1. La4AsTe2Se (P2/m): r²SCAN+rVV10 barycentre of the filled part of the Se 4p band referenced to the Fermi energy -4.46 eV
2. sodium praseodymium samarium selenide (Na3Pr2SmSe6) (C2/m, #12): r²SCAN+rVV10 effective mass of electrons along the crystallographic b axis 0.44 mₑ, electron m* (∥ a) 0.45 mₑ, me* (⊥ ab) 0.61 mₑ